DFT results

Calculations on the etch step HF(g) → F (on 1 Ga) + H (on 1 O) (HF splitting its H-F bond, starting over Ga and O) on pristine amorphous InGaZnO4 surface (cell area 1.16 nm²) with r²SCAN+rVV10 (remark: one patch of a glass that a learned potential made) yield a ZPVE correction to the adsorption energy before reaction of 0.06 eV and a zero-point contribution to the reaction energy, referenced to the separated reactants and taken to the product of 0.10 eV. Calculations on F on Se's site in gamma-InSe (R3m) (on the 3a site with 3 In neighbours at a mean 2.65 Å) with DD-RSH-CAM (remark: a further charge may be stable; this method missed its lab check) yield a most positive thermodynamically stable charge state of 1 e and a lowest stable charge state of -1 e. With HSE06, we obtain for the titanium–hydrogen complex (Ti_Si–H_i) in beta-N4Si3 (P63/m, No. 176) (charge -2, spin 1/2, about Cs symmetry, nucleus: N with 2 Si at 1.62 to 1.67 Å and 1 Ti at 1.98 Å, 1.98 Å from the atom with the most spin, mean of 2 alike) a local p-channel spin population (PAW-sphere projection) of 0.006 electrons. Calculations on gaseous Zr(NH2)(NMe2) (name: amido(dimethylamido)zirconium) with ωB97M-V//ωB97X-D3(BJ) (remark: a ground state's spin is unsure; spin-contaminated) yield a ground-state 2S + 1 value of 1. With optB88-vdW//rev-vdW-DF2, we obtain for the surface reaction Ru(TMM)(CO)3(ads) → Ru(CO)3(ads) + TMM(ads) on Ru(0001) (tmm: trimethylenemethane) (remark: this method puts whole depositions too far uphill) a Δ_rE for separately adsorbed species of -1.15 eV. With r2SCAN, we obtain for an O atom (bonded to 3 In; 2.62 Å from the defect) at interstitial H (charge -1; as H on metal; nearest metals In at 2.0 Å, Ga at 2.1 Å, In at 2.2 Å, Ga at 2.6 Å and Ga at 3.0 Å) in In-Ga-Zn oxide (amorphous, 2:2:1 metal atomic ratio) (remark: such values missed their lab check; a learned potential made the glass; usually not the lowest form at this charge) a ¹⁷O C_Q of 5.00 MHz and an EFG tensor asymmetry of 0.42. With r²SCAN+rVV10//rev-vdW-DF2, we obtain for the reaction Al(CH3)ClI* → Al(CH3)Cl* + I* on Al-terminated Al3Ti(110) (remark: this method puts whole depositions too far uphill) a Δ_rE for separately adsorbed species of 0.04 eV. With HSE06, we obtain for interstitial Mo in alpha-Al2O3 (R-3c) (in its lowest form at each charge) (remark: not checked against measurements) a charge-state transition level (+1/0) referenced to the VBM of 5.99 eV, a pressure coefficient of ε(+1/0) − E_V of -1 meV/GPa and a pressure coefficient of the energy separation from the (+1/0) level up to the CBM of 52 meV/GPa. With rev-vdW-DF2//r²SCAN+rVV10, we obtain for the etch step *Hf + *OH + HF(g) → *Hf-F + H2O(g) (HF turning OH into H2O) on aminated monoclinic HfO2(001), with 3.8 bridging NH2 and 3.8 bridging OH per nm² (1.06 nm² cell) (remark: not checked against measurements; the surface is metastable, as it has a lower form) a reactant adsorption energy before reaction (negative means binding) of -0.39 eV. With ωB97M-V/SMD//B3LYP-D4 with 12 explicit outer waters, we obtain for the reaction [Sr(H2O)9]²⁺ + NH3 ⇌ [Sr(NH3)(H2O)8]²⁺ + H2O in aqueous solution (remark: this method missed its lab check; the method's mean absolute error on like measurements is 1.8 log units) a base-10 logarithm of the binding constant K at 25 °C of 0.9 and a standard Gibbs free energy change for the reaction at 25 °C of -5.3 kJ mol⁻¹. With r²SCAN+rVV10 with PBEsol's Born charges and ε∞, we obtain for a perovskite CaTiO3 supercell of 8 formula units with 2 Ti replaced by Nb and 1 Ca removed (stress-free P1 cell, most stable ordering found, pseudocubic frame with a ≤ b ≤ c, single-domain state at 0 K, strain held fixed) (remark: this method missed its lab check; the cell is polar, so this may be a frozen ferroelectric's response; r2SCAN+rVV10 overestimates undoped CaTiO3's permittivity) an average static dielectric constant of 107, a static dielectric tensor component ε_aa of 128, a static dielectric constant along b of 106 and a static relative permittivity along the c axis of 87.1. With rev-vdW-DF2, we obtain for gaseous Al2(OtBu)2(Me)2Cl2 (from the crystal with space group P21/c, 2 formula units per primitive cell, hypothetical packing copied from the Ga analogue) a total dipole moment μ_tot of 0.00 D, a mean r(Al–Cl) of 2.145 Å, a mean r(Al–O) of 1.846 Å and a mean r(Al–C) of 1.949 Å.